| Crystal | Symmetry | System | Functional | Remark | Incompressibility [GPa] |
|---|---|---|---|---|---|
| SnAg₂STe₂ | P3m1 | - | DFT (PBEsol) | - | 70 |
| TaGe₂ | I4/mmm | - | HSE06 hybrid DFT | - | 167 |
| CuPdV₂ | P4/mmm | - | r2SCAN meta-GGA | - | 200 |
| TaHfO₄ | C2/m | - | PET-OMat-S (machine-learned potential) | - | 181 |
| Heusler Co₂VSi | - | - | DFT (PBEsol) | - | 239 |
| CoTi₂Sb | P2₁/m | lattice parameters set to Zr₂CoSb values | PET-OMat-S (machine-learned potential) | - | 49 |
| NbCr3Al2C2 | P3m1 | - | HSE06 hybrid DFT | - | 206 |
| Pt2Cu2Al | R-3m | - | PET-OMat-S (machine-learned potential) | - | 169 |
| Ir₂MnV | P4/mmm | - | DFT (PBEsol) | doubtful | 290 |
| Sn₂NiCu₃Au₂ | Amm2 | - | DFT (PBEsol) | - | 132 |
| CoCaGe | P4/nmm | - | SevenNet-l3i5 (machine-learned potential) | doubtful: it relaxed to a cell whose proportions differ from the given one's by over 8% | 28 |
| Co₈Fe₂Nb | C2/m | - | PET-OMat-S (machine-learned potential) | - | 175 |
| NiCo₄Ti | F-43m | - | DFT (PBEsol) | - | 200 |
| SnCoIrMn | F-43m | - | HSE12s | - | 145 |
| MoNb₄Ti | F-43m | lattice parameters set to TiV₄Mo values | HSE06 hybrid DFT | - | 409 |
| PbAuSb | F-43m | lattice parameters set to AuSnSb values | r2SCAN meta-GGA | - | 88 |